Computed values

Calculations on a rearranged form of fluorinated monoclinic ZrO2(-111), with F, after replacing 1.5 O per nm² by 2 F each (1.33 nm² cell) with HSE06//r²SCAN+rVV10 (remark: a rebuilt layer, which a real surface needn't reach) yield an E_vac(modified) − E_vac(unmodified), each relative to the potential deep in the slab of -0.53 eV.

Calculations on a Zn atom (bonded to 4 O; 3.70 Å from the defect) at an O vacancy (charge +2; the missing O was bonded to 2 In and 2 Zn; nearest metals Zn at 1.9 Å, Zn at 2.3 Å, In at 2.3 Å, In at 3.0 Å and Zn at 3.3 Å) in amorphous InGaZnO4 of low density (4.75 g/cm³) with HSE06 on r²SCAN geometries (remark: such values missed their lab check; a learned potential made the glass; the structure isn't a minimum in HSE06; includes a lasting rearrangement of the glass) yield a nuclear quadrupole coupling constant C_Q of ⁶⁷Zn of 24.6 MHz.

With HSE06 ΔSCF on r²SCAN+rVV10 geometries, we obtain for an O atom (bonded to H and C, and to Si of the surface) of intact adsorbed EtOH on dehydrated amorphous SiO₂ with strained, exposed Si sites and 1.4 free OH/nm² (adsorbate coverage of 0.69 per nm²) (remark: its lab check passed, but had no case like this; one small patch, and a learned potential made the glass; the surface is metastable, as it has a lower form) an O 1s core-level binding energy (CLBE, from the surface's pre-adsorption vacuum level, aligned to one measured peak) of 541.21 eV and an O 1s chemical shift referenced to the substrate's own O 1s line of 3.05 eV.

With LAK + defect scattering theory, we obtain for off-center O on the Si site in Rh₂Si (space group Pnma) (remark: not checked against measurements) a direction-averaged residual resistivity per atomic percent in the dilute limit of 67.7 μΩ cm per at.%.

Calculations on wurtzite AlN with Si on 6.25% of the cation sites and compensating vacancies on 2.08% of the cation sites ((0001) film at +3% biaxial strain, one quasi-random Al44Si3N48 cell) with r²SCAN (remark: the same calculation in r2SCAN+rVV10 missed its lab check) yield an ordinary component of the high-frequency dielectric tensor, E ⊥ c of 4.28 and a high-frequency dielectric constant parallel to the c axis of 4.40.

Calculations on Mo substituting for Ni at the Σ5 (310)[001] symmetric tilt grain boundary in CsCl-type NiAl (one solute atom per 0.78 nm²) with PBEsol (remark: not checked against measurements) yield a segregation energy at the most stable site, relative to a substitutional site in bulk NiAl (negative = favorable segregation) of -1.17 eV.

With r²SCAN+rVV10//rev-vdW-DF2, we obtain for the reaction MoO(PhEt)* → MoO* + PhEt* on Mo(321) (PhEt: ethylbenzene) (remark: this method puts whole depositions too far uphill) a surface reaction energy ΔE, each adsorbate in its own cell of 0.05 eV.

Calculations on the gas-phase dissociative ionization e⁻ + SiCl(NMe2) → Si(NMe2)⁺ + Cl + 2 e⁻ with PBE0-D3(BJ)//ωB97X-D3(BJ) (remark: not checked against measurements) yield a thermodynamic energy threshold E_thr at 0 K of 10.99 eV.

Calculations on the second intermediate in the aqueous cleavage of the Si-Si bond of SiH(GeH3)(SiH3)-SiH3 (a cluster model of SiGe) by OH⁻ (3 further explicit waters, etchant at 1 mol/L, associative path; at this point: with the bond broken and a new group on the center) with B3LYP-D4/C-PCM yield a r(Si–Si_leaving) of 4.055 Å, a length of the new Si-O bond of 1.671 Å and a new bond–leaving group bond angle of 48 degrees.

Calculations on the complex formed by C on a lattice site and an interstitial F atom (C_Si–Fᵢ) in Si (charge +1, atom: C with 4 Si at 1.93 to 2.04 Å, part of the defect) with HSE06 ΔSCF on r²SCAN geometries (remark: such values missed their lab check; one k-point can split like atoms by about 0.3 eV) yield a C 1s XPS chemical shift vs. C on the Si site (q = 0) of 0.31 eV.

Calculations on the reaction Ru(dmbd)(CO)2* → Ru(CO)2* + dmbd* on Ru(10-11) (dmbd: 2,3-dimethylbutadiene) with optB88-vdW//rev-vdW-DF2 (remark: the same calculation in rev-vdW-DF2 missed its lab check; DFT didn't follow the whole path) yield an activation energy (Ea) relative to the adsorbed reactant state of 0.83 eV.

With PBEsol ΔSCF on r²SCAN+rVV10 geometries, we obtain for a surface O atom (bonded to Hf, and to Si of the adsorbate; accepting an H bond from O; level with the adsorbate-free surface's top heavy atom) beside the adsorbed product of the step O-H* + SiCl4 → O-SiCl3* + HCl on hydroxylated m-HfO₂(1̄11) with terminal and bridging OH coverages of 2.3 and 2.3 nm⁻² (adsorbate coverage of 0.76 per nm²) (remark: its lab check passed, but had no case like this; the product may have lower forms) an O 1s core-level binding energy (CLBE, from the surface's pre-adsorption vacuum level, aligned to one measured peak) of 535.45 eV and an O 1s chemical shift referenced to the substrate's own O 1s line of 0.10 eV.